First-principles data

formula	space group	system	functional	E$_f$ [eV]
Ti$_5$Pt$_5$Ge$_2$Si$_3$	Imm2, #44	neutral missing Ti atom (site 1 of 3), relative to the pure elements, supercell of 30 atoms	MACE-MPA-0 (machine-learned potential)	3.06